{"compound": "monoclinic hafnium oxide", "space_group": "P21/c, #14", "system": "tungsten–yttrium defect pair (W_Hf–Y_Hf), charge 0, spin 1/2, about C1 symmetry", "method": "PBEsol on HSE06 geometries", "integrated spin density summed over all Hf sites [electrons]": 0.06, "integrated spin density summed over all O sites [electrons]": 0.26, "integrated spin density summed over all W sites [electrons]": 0.68, "integrated spin density summed over all Y sites [electrons]": 0.00}